Calculated properties

melt-quenched amorphous (In2O3)0.515(ZnO)0.303(SnO2)0.182; r2SCAN+rVV10 (remark: a learned potential made the glass); density 6.684 g/cm3; modulus of elasticity 106.754 GPa; average number of nearest neighbors per cation 5.409; average bond distance 2.123 Å; formation energy E_f -1.736 eV atom⁻¹
melt-quenched amorphous (SnO2)0.815(In2O3)0.087(ZnO)0.098; r2SCAN+rVV10 (remark: a learned potential made the glass; this method failed its lab check; its conductivities tend to be low); kAF (T = 300 K) 0.818 W m-1 K-1; thermal diffusivity coefficient at 300 K 0.330 mm²/s
amorphous Co79B16Si5; DFT-r2SCAN (remark: a learned potential made the glass; this method failed its lab check); lattice thermal conductivity κL at 300 K 0.92 W m-1 K-1
amorphous Si49Al33Y18 oxynitride with 8% N; a learned potential; density 3.080 g/cm3; atomic density 76.101 atoms/nm³; coordination number averaged over all cations 4.547